DFT results

At the r²SCAN level, Ba$_3$Mg$_4$ (I4/mmm) shows an electrons per atom (filled shells, Ba 5p) of 6.0 and a band centre from the Fermi level (filled shells, Ba 5p) of -14.52 eV.
According to r²SCAN, Pb$_2$CdPtO$_6$ (Cmmm) has an electrons per atom (filled shells, Pb 6s) of 1.1, a band centre from the Fermi level (filled shells, Pb 6s) of -8.07 eV, an electrons per atom (filled shells, Pb 6p) of 0.9, a band centre from the Fermi level (filled shells, Pb 6p) of -4.77 eV, an electrons per atom (filled shells, Cd 4d) of 9.9 and a band centre from the Fermi level (filled shells, Cd 4d) of -7.56 eV.
At the r²SCAN level, La$_2$NiAl$_7$Ge$_4$ (P$\bar{4}$2$_1$m) shows an electrons per atom (filled shells, Al 3p) of 2.0, a band centre from the Fermi level (filled shells, Al 3p) of -3.99 eV, an electrons per atom (filled shells, Ge 4s) of 1.3, a band centre from the Fermi level (filled shells, Ge 4s) of -8.75 eV, an electrons per atom (filled shells, Ge 4p) of 3.0 and a band centre from the Fermi level (filled shells, Ge 4p) of -3.00 eV.
According to r²SCAN, CaIn2ZrO6 (R3) has an electrons per atom (filled shells, In 5s) of 0.6, a band centre from the valence band top (filled shells, In 5s) of -4.56 eV, an electrons per atom (filled shells, In 5p) of 0.7, a band centre from the valence band top (filled shells, In 5p) of -2.65 eV, an electrons per atom (filled shells, Zr 4d) of 1.7 and a band centre from the valence band top (filled shells, Zr 4d) of -2.63 eV.